Calculated properties

At the GGA-PBEsol level, tin replacing gallium in NaCl-type GaTe (site fraction 1/27) (remark: doubtful) shows a N(E) within ~0.4 eV of EF of 0.470 states/eV per atom.